Calculated properties

| formula | symmetry | system | theory | isotropic ¹³C hyperfine coupling constant [MHz] | dipolar part of the ¹³C hyperfine interaction, (A∥ − A_iso)/2 [MHz] | net unpaired spin inside the atomic Voronoi polyhedron [electrons] |
|---|---|---|---|---|---|---|
| 4H-SiC | P63mc | vanadium (V, which isn't a vacancy) on Si's site next to interstitial H, 4H polytype, charge +1, spin 1/2, on the quasi-cubic site of Si, about C1 symmetry, nucleus: C with 3 Si at 1.87 to 1.91 Å and 1 V at 1.89 Å, 1.89 Å from the atom with the most spin | DD-PBE0 on HSE06 geometries | -14.1 | -1.40 | -0.034 |